Q: What does r2SCAN+rVV10 + harmonic transition-state theory on rescaled rev-vdW-DF2 geometries and vibrations give for O diffusion toward the bulk at the Mo/Si-terminated (110) face of MoSi2 in its tetragonal form (9.3 O/nm² (5/cell), weakest-bound adatom, surface → subsurface (≤ 2.15 Å deep), most stable site of each, rest on the surface) (remark: not checked against measurements; a whole plane shifted sideways, so it may depend on the slab's size; the highest saddle may be that of a move along the surface; the saddle leads to a state with a displaced host atom; the saddle leads to a state with another adatom moved)?
A: The log10 of the rate constant in s⁻¹ (200 °C) is 1.2, the log10 of the rate constant in s⁻¹ (300 °C) is 3.3 and the log10 of the rate constant in s⁻¹ (400 °C) is 4.7.